Calculated properties

Task: estimate the r2SCAN molecular dynamics result for the recoil ejection of OH from the surface of OH-bearing amorphous InGaZnO$_{4}$, rearranged (1.16 nm² cell, 0 K, one simulation of a 5.342 eV kick along the outward normal to the whole OH unit, which is anchored by 2 O-Zn bonds and whose O sits 0.61 Å below the top atom) (remark: a learned potential made the glass).
Answer: normal component of the OH kinetic energy after 7.12 fs 4.40 eV, normal component of the OH kinetic energy after 15.27 fs 2.90 eV, normal component of the OH kinetic energy after 24.27 fs 1.82 eV, normal component of the OH kinetic energy after 37.77 fs 1.06 eV, normal component of the OH kinetic energy after 52.77 fs 0.72 eV and normal component of the OH kinetic energy after 72.27 fs 0.52 eV

Task: estimate the r2SCAN result for Ge at the Σ11 (113)[1$\bar{1}$0] symmetric tilt grain boundary in bcc Mo (solute on the roomiest Mo site, 0.99 nm² of boundary per solute atom) (remark: this method missed its lab check).
Answer: impurity segregation energy with respect to the substitutional position in bulk Mo (negative = attractive) -0.04 eV

Task: estimate the ωB97M-V//ωB97X-D3(BJ) result for the product complex of the gas-phase reaction Hf(MeCp)2(CH3)2 + SiH(NH2)3 → HfH(MeCp)2(CH3) + Si(CH3)(NH2)3 (singlet; second reactant: a molecular model of a hydride on nitride; surface modeled: silicon nitride) (remark: not checked against measurements).
Answer: enthalpy relative to the separated reactants at 298 K -55.4 kJ mol⁻¹

Task: estimate the ωB97M-V//ωB97X-D3(BJ) result for the gas-phase ion-pair formation e⁻ + GaMe3(thf) → GaMe3⁻ + THF⁺ + e⁻ (thf: tetrahydrofuran) (remark: not checked against measurements).
Answer: thermochemical threshold at 0 K 10.05 eV

Q: What does HSE06 give for a substitutional Se atom neighboring a substitutional B atom (Se$_{\mathrm{Si}}$–B$_{\mathrm{Si}}$) in Si (charge 0, spin 1/2, about Cs symmetry, nucleus: Se with 1 B at 2.38 Å and 3 Si at 2.51 to 2.54 Å, part of the defect, 2.53 Å from the atom with the most spin) (remark: probably depends on the cell's size)?
A: The net unpaired spin inside the atomic Voronoi polyhedron is 0.023 electrons, the s contribution to the site's PAW-sphere spin magnetisation is 0.046 electrons, the PAW-sphere p spin population of the atom is -0.023 electrons and the d-orbital spin population in the atom's PAW sphere is 0.001 electrons.

Q: What does r2SCAN ΔSCF on HSE06 geometries give for an O atom (bonded to 3 Zr at 2.05 to 2.11 Å; 2.3 Å from the defect's centre; 1.6 Å into the amorphous ZrO2 from the interface) at an O vacancy (charge -1; spin moment 1 μB; 1.9 Å into the amorphous ZrO2 from the interface) in a stack of a-ZrO$_{2}$/a-Al$_{2}$O$_{3}$ stack (remark: atoms' shifts narrowly missed their lab check; one small model of the interface; the mean of any spin-split line)?
A: The O 1s chemical shift relative to the same atom in the absence of the defect is -0.33 eV.

Q: What does PBEsol give for Al$_{0.75}$Sc$_{0.25}$N with dual cation substitution by Ca (8.33%) and Hf (8.33%) in the layered-hexagonal (h-BN-type) phase, layers held planar (fully relaxed, single Al$_{28}$Sc$_{12}$Hf$_{4}$Ca$_{4}$N$_{48}$ SQS) (remark: not checked against measurements)?
A: The unit-cell parameter a is 3.494 Å and the c-axis lattice parameter is 4.353 Å.

Task: estimate the r2SCAN+rVV10 result for sphalerite-type GaN with Be and Si occupying 25% and 25% of the cation sublattice, respectively (fully relaxed, single Ga$_{24}$Be$_{12}$Si$_{12}$N$_{48}$ SQS).
Answer: volume/cation 19.63 Å³